r2SCAN run on PtAlO2 [P63/mmc] finished: bandwidth of hyperbolic dispersion = 1.48 eV, mean ε2 over 800–2500 nm (interband only, no Drude term) = 7.4
r2SCAN run on tetragonal Ga2Ni2Sr [P4/nmm, No. 129] finished: bandwidth of hyperbolic dispersion = 0.00 eV, mean ε2 over 800–2500 nm (interband only, no Drude term) = 40
r2SCAN run on hexagonal AlRhTh [P-62m, No. 189] finished: bandwidth of hyperbolic dispersion = 0.00 eV, mean ε2 over 800–2500 nm (interband only, no Drude term) = 44
r2SCAN run on Mg8RuIr2 [Immm] finished: bandwidth of hyperbolic dispersion = 0.00 eV, mean ε2 over 800–2500 nm (interband only, no Drude term) = 33